* titanium adatom on a single layer of SnO in vacuum, with no substrate: HSE (remark: the same atoms are lower as another defect; such sites, shapes and spins missed their lab check) out-of-plane height of Ti above the monolayer's outer atomic plane in the +1 charge state 0.24 Å, Q_B(Ti) at q = +1 1.68 e, M_tot (spin only, q = 0) 2 μB, shortest Ti–O interatomic distance at charge 0 1.88 Å, Q_B(Ti) at q = 0 1.43 e, M_tot (spin only, q = -1) 3 μB
* Ti adatom on the S side of free-standing monolayer Janus 2H-MoSSe: HSE (remark: such sites, shapes and spins missed their lab check) out-of-plane height of Ti above the monolayer's outer atomic plane in the +1 charge state 1.50 Å, Q_B(Ti) at q = +1 1.30 e, M_tot (spin only, q = 0) 0.0 μB, shortest Ti–S interatomic distance at charge 0 2.12 Å, Q_B(Ti) at q = 0 1.47 e
* titanium adatom on a single layer of InSe in vacuum, with no substrate: HSE (remark: such sites, shapes and spins missed their lab check) out-of-plane height of Ti above the monolayer's outer atomic plane in the +1 charge state 0.52 Å, Q_B(Ti) at q = +1 1.33 e, shortest Ti–Se interatomic distance at charge 0 2.56 Å, out-of-plane height of Ti above the monolayer's outer atomic plane in the 0 charge state 0.46 Å, Q_B(Ti) at q = 0 1.19 e, M_tot (spin only, q = -1) 1 μB